Simulation summary

tetragonal moly disilicide (MoSi₂) in I4/mmm, W diffusing by the vacancy mechanism, on the Mo sublattice, in a pair with one Mo vacancy by optB86b-vdW on r²SCAN geometries (remark: not checked against measurements; a structure wasn't relaxed in its final electronic state; activation energies built on it missed their lab check) => migration barrier (within the (001) plane) 6.29 eV, upper bound on the migration barrier (in all three dimensions) 8.67 eV, top of the highest hop in which the guest moves (above the lowest guest-vacancy pair) 6.29 eV
free pair of neutral silicon and xenon atoms, lowest-energy state found, separate α and β spatial orbitals by scalar-relativistic r²SCAN => expectation value of S² (0.25 Å apart) 2.00, expectation value of S² (0.3 Å apart) 2.00, expectation value of S² (0.35 Å apart) 2.01, expectation value of S² (0.4 Å apart) 2.00, expectation value of S² (0.45 Å apart) 2.01, expectation value of S² (0.5 Å apart) 6.01
P at the Σ3(111)[1-10] symmetric tilt CTB of fcc Rh, Rh-site substitution, solute areal density 1.33 nm⁻² by r²SCAN + Landauer transport (remark: this method missed its lab check on pure metals' clean boundaries; may not be converged) => specific resistance added to the clean boundary's 0.0823 fΩ m², specific resistance 0.156 fΩ m², mean electron reflection probability 25.7 %, Landauer conductance per area 1.645 ×10¹⁵ S/m²
Ru (0001), bare, reaction Ru(cymene)(chd) → C16H21Ru* + H* (by C-H scission; Ru(cymene)(chd) = (1,3-cyclohexadiene)(p-cymene)ruthenium) at a full inhibitor layer of aniline (bound by aniline → C6H6N* + ½ H2; 1.9 per nm²), less one molecule per cell,, in-plane cell area 1.57 nm² by rev-vdW-DF2//r²SCAN+rVV10 (remark: not checked against measurements; a higher saddle may lie on the way) => transition-state energy (relative to the separated reactants) -1.77 eV, shift of the transition-state energy by the inhibitor (inhibited less uninhibited surface, each at its best site) 0.06 eV
Al(dmap)(CH3)2 adsorbed on Al-terminated θ-CuAl2(001) precovered with 10.9 O per nm², 1.83 nm² cell, dmap: 1-dimethylamino-2-propoxide by rev-vdW-DF2 (remark: the surface itself rearranges; the layer rearranges into a lower form than its reference) => net Bader charge on the adsorbate 0.00 e, work function change on adsorption -1.21 eV, highest harmonic wavenumber of the adsorbate 3072 cm-1
3-atom Co cluster on bare Ti-terminated TiN(111), lowest total energy among the structures sampled, no cluster-surface reaction by r²SCAN+rVV10 (remark: this method missed its lab check; the slab's magnetism may be an artefact; its magnetic state differs between methods) => binding energy per atom against isolated adatoms (positive if bound) 0.28 eV, energy to detach one atom as an isolated adatom 0.59 eV, binding energy per atom against free atoms (positive if bound) 4.45 eV
reorganized amorphous Si₃N₄ surface with NH₂ and NH terminations after HCl adsorption to a coverage of 6.9 nm⁻², 1.16 nm² slab cell by r²SCAN+rVV10 (remark: a rebuilt layer, which a real surface needn't reach; one patch of a glass that a learned potential made) => mean Bader charge (added Cl bonded to 1 Si) -0.79 e, mean Cl-Si bond length (added Cl bonded to 1 Si) 2.064 Å
gas-phase dissociative electron attachment e⁻ + MoCp2(OH) → MoCp(OH) + Cp⁻ by PBE0-D3(BJ)//ωB97X-D3(BJ) (remark: not checked against measurements) => thermochemical threshold energy at 0 K 1.37 eV
freestanding (110)-oriented HfO₂ thin film 8 cation layers thick, cut from the ferroelectric orthorhombic Pca2_1 phase, polar axis along c, 1 O per surface replaced by 2 F each, per 36 Å² cell by r²SCAN+rVV10 (remark: not checked against measurements; the k-mesh can miss a band edge) => ionisation energy (mean of both faces) 8.15 eV, electron affinity (mean of both faces) 3.39 eV, calculated band gap (counting any surface states) 4.76 eV
amorphous In-Ga-Zn oxide (In:Ga:Zn = 2:1:2), Zn atom (bonded to 4 O; 3.79 Å from the defect) at an O vacancy holding one H (charge -1; as H on metal; the missing O was bonded to 1 In, 1 Ga and 1 Zn; nearest metals Ga at 1.9 Å, Zn at 1.9 Å, In at 2.2 Å, In at 3.5 Å and Ga at 3.5 Å) by r2SCAN (remark: not checked against measurements; a learned potential made the glass; it may ionize in a larger cell; metals trap two of the electrons, and in HSE06 such forms are almost never as stable as charge +1; without the cell's charged background, about 0.2 eV higher per unit of positive charge; with the core hole its sign may differ) => initial-state Zn 1s binding-energy shift (relative to its element's mean in the defect-free film) 0.13 eV, initial-state Zn 1s binding-energy shift (relative to the same atom without the defect) 0.02 eV
the reaction CNH2* → NH2* + C* on Cu(111) by rev-vdW-DF2 (remark: not checked against measurements) => reaction energy (each species adsorbed separately) 1.59 eV
the gas-phase dissociative ionization e⁻ + c-C3F6O → C3F5O⁺ (SMILES FC(F)(F)[C]1OC1(F)F) (rearranged) + F + 2 e⁻, parent molecule: hexafluoropropylene oxide by CCSD(T)//ωB97X-D3(BJ) => thermochemical threshold energy at 0 K 13.40 eV
amorphous mixed oxide of indium, gallium and zinc in the atomic proportions 2:1:1, O atom (bonded to 3 In and 1 Zn; to 2 In and 1 Zn without the defect; 3.45 Å from the defect) at an O vacancy (charge 0; the missing O was bonded to 1 Ga and 2 Zn; nearest metals Ga at 1.6 Å, Zn at 1.6 Å, Zn at 2.8 Å, Zn at 3.0 Å and Zn at 3.3 Å) by HSE06 on r²SCAN geometries (remark: such values missed their lab check; a learned potential made the glass) => quadrupole coupling C_Q of ¹⁷O -1.53 MHz
indium(III) phosphide (InP), Li_In, dopant-favourable growth limit, (Δμ_Li, Δμ_In) = (-1.12, -0.57) eV with respect to the elements by r²SCAN+rVV10 with HSE06 band edges (remark: not checked against measurements) => formation energy with Fermi level at valence band top (charge -2) 3.18 eV, formation energy with Fermi level in mid gap 1.77 eV
BiMe3 adsorbed on α-cristobalite SiO2(101) with 4.9 single silanols per nm², not dissociated, surface concentration 0.61E14 cm-2 by ωB97M-V//r²SCAN+rVV10 (remark: the same calculation in r2SCAN+rVV10 missed its lab check) => adsorption energy (negative if bound) -0.49 eV
HCl attack on a Si(OH)F₂-OSiH₃ cluster representing SiO₂ with Si–O bond rupture in aqueous medium, 3 extra explicit H2O, [preassociated etchant] = 1 M, associative mechanism by ωB97M-V/SMD//B3LYP-D4 (remark: this method missed its lab check) => Gibbs energy of the reactant complex relative to the separated reactants (25 °C) 18.2 kJ/mol, Gibbs energy of the first transition state relative to the separated reactants (Si-Cl forms, 25 °C) 49.2 kJ/mol, Gibbs energy of the intermediate relative to the separated reactants (adduct, 25 °C) 46.7 kJ/mol, Gibbs energy of the second transition state relative to the separated reactants (Si-O breaks and H transfer, 25 °C) 82.1 kJ/mol, Gibbs energy of the product complex relative to the separated reactants (25 °C) 55.7 kJ/mol
the gas-phase dissociative electron attachment e⁻ + GaMe2(NCO) → GaMe2 + NCO⁻ by ωB97M-V//ωB97X-D3(BJ) (remark: not checked against measurements) => thermochemical threshold energy at 0 K 1.18 eV
t-phase Hf₀.₅Zr₀.₅O₂ (P42/nmc) with 3.12% Mg (cation-site basis) and 1.56% compensating O vacancies (O-site basis), ε_xx = ε_yy = +3% referred to the polar phase's (111) plane, this phase's own lowest-energy orientation, one SQS realization, Zr₁₆Hf₁₅MgO₆₃ by LDA (remark: not checked against measurements; the tetragonal cell is distorted, and is tetragonal only on average) => shortest edge of the pseudocubic cell 5.058 Å, middle edge of the pseudocubic cell 5.071 Å, longest edge of the pseudocubic cell 5.173 Å
otherwise clean Si(001)-2×1, with one Ge atom just under the site, reaction SiH3* → SiH2* + H* (decomposition of an adsorbed fragment; the group's H moves to a surface Si atom that is three or more bonds from its site, and its Si atom bonds to a surface Si atom that is bonded to its site) at the two atoms of one dimer (Si-SiH3 and Si-H), 2.36 nm² cell by RPBE//r²SCAN+rVV10 (remark: r2SCAN+rVV10 missed its lab check on barriers; a bare dimer is flat rather than buckled in some state; a spin crossing wasn't calculated; a structure isn't fully relaxed) => activation barrier 1.13 eV
the aqueous oxidation of the Si-H bond of Si(SiH3)(CH3)(OH)-H (a cluster model of silicon with carbon) by H2O2, 3 further explicit waters, etchant at 1 mol/L, multistep oxidation by ωB97M-V/SMD//B3LYP-D4 (remark: this method missed its lab check) => Gibbs energy of the reactant complex relative to the separated reactants (25 °C) 24.7 kJ/mol, Gibbs energy of the intermediate relative to the separated reactants (adduct, 25 °C) 93.6 kJ/mol, Gibbs energy of the second transition state relative to the separated reactants (H-O forms, Si-H breaks, O-O breaks and H transfer, 25 °C) 121.1 kJ/mol, Gibbs energy of the product complex relative to the separated reactants (25 °C) -427.5 kJ/mol
r-TiO₂ (rutile phase), C2 structure, (100) film constrained to the MoO₂ lattice, directions refer to the ideal rutile cell, single-domain response at fixed strain and 0 K by LDA (remark: the same calculation in r2SCAN+rVV10 missed its lab check; one mode may be slightly unstable; undoped rutile TiO2 comes out much too soft) => permittivity between fields of ±1 MV/cm (normal to the film) 100, polarization induced by 1 MV/cm (normal to the film) 8.78 μC/cm², energy density stored at 1 MV/cm (normal to the film) 4.59 J/cm³
Mo(NH₂)Br₄* dissociation to Mo(NH)Br₄* and H* on the Mo/N termination of β-Mo₂N(001) by harmonic transition-state theory on r²SCAN+rVV10//rev-vdW-DF2 (remark: the same calculation in rev-vdW-DF2 missed its lab check on barriers; may include the slab's own magnetism) => log10 of the forward rate constant in s⁻¹ (200 °C) -2.5, log10 of the forward rate constant in s⁻¹ (300 °C) 0.2, log10 of the forward rate constant in s⁻¹ (400 °C) 2.2
reaction Al(CH3)2(Cp)* → Al(CH3)2* + (Cp)* on Al/Co-terminated CoAl(110) by RPBE//rev-vdW-DF2 (remark: a lower path, on which other bonds change too, may exist; further bonds break past the saddle; the reactant is unbound in this method, so this means little) => activation barrier from the adsorbed reactant 0.18 eV
4H-carborundum, Ruᵢ, 4H polytype, charge -2, atom: C with 4 Si at 1.74 to 2.02 Å and 1 Ru at 2.09 Å, 2.1 Å from the defect by r2SCAN => Bader charge of C (ground state) -2.52 e, change in the Bader charge of C (from the perfect crystal) 0.21 e
bare (100)-oriented Si substrate with p(2×2)-ordered buckled dimers vs. an a-SiO₂ substrate with 4.1 surface OH groups/nm², initial uptake of BCl3 with no inhibitor, p_precursor = 10 Pa by transition-state theory on rev-vdW-DF2//r²SCAN+rVV10 (no better than guessing on published processes) (remark: this method missed its lab check on sticking probabilities; first steps on ideal surfaces, not a film's selectivity; one patch of a glass that a learned potential made; the slab has a lower form; this approach missed its lab check on selectivity; uptake on bare Si may be too high) => log10 of the uptake rate on bare Si over that on SiO2 (400 °C) 0.5
gaseous Ta(vinyl)Cl4⁺, doublet, rearranged, cation of: tetrachloro(vinyl)tantalum by ωB97X-D3(BJ) => shortest Ta-C distance 2.293 Å, shortest Ta-Cl distance 2.224 Å
free pair of neutral silver and indium atoms, lowest-energy state found, zero impact parameter, as a function of c.m. collision energy by scalar-relativistic r²SCAN (remark: not checked against measurements) => distance of closest approach (at 1 eV) 2.023 Å, distance of closest approach (at 3 eV) 1.916 Å, distance of closest approach (at 10 eV) 1.724 Å, distance of closest approach (at 30 eV) 1.498 Å, distance of closest approach (at 100 eV) 1.226 Å, distance of closest approach (at 300 eV) 0.967 Å
cubic nickel monoaluminide (NiAl) in Pm-3m, substrate-free layer, 0.41 nm thick, parallel to the (111) plane, 5 atomic planes, top and bottom surfaces terminated by aluminum by r2SCAN (remark: this method missed its lab check on elements' work functions) => work function 4.55 eV
SiMe3(NMe2) adsorbed on amorphous Si2N2O with 1.7 NH2, 3.4 OH and 3.4 NH per nm², not dissociated, surface concentration 0.85E14 cm-2 by rev-vdW-DF2//r²SCAN+rVV10 (remark: not checked against measurements; one small patch, and a learned potential made the glass; the surface is metastable, as it has a lower form) => adsorption energy (negative if bound) -0.72 eV
gas-phase dissociative ionization e⁻ + Ir(acac)(chd) → Ir(acac)⁺ + chd + 2 e⁻, acac: acetylacetonato, chd: 1,3-cyclohexadiene by B2GP-PLYP-D3(BJ)//ωB97X-D3(BJ) (remark: not checked against measurements) => thermochemical threshold energy at 0 K 11.55 eV
cubic scandium trialuminide (Al₃Sc) in Pm-3m, vacancies created by randomly removing Sc atoms, 5.8 defects per 100 lattice sites, i.e. 23% of the Sc sublattice by PBEsol => shortest distance from Sc to the nearest Sc 3.96 Å, shortest distance from Sc to the nearest Al 2.81 Å, shortest distance from Al to the nearest Al 2.71 Å
wurtzite AlN with Gd on 16.7% of the cation sites, stress-free, one quasi-random Al40Gd8N48 cell by r²SCAN+rVV10 (remark: this method missed its lab check) => electromechanical coupling kt² 7.6 %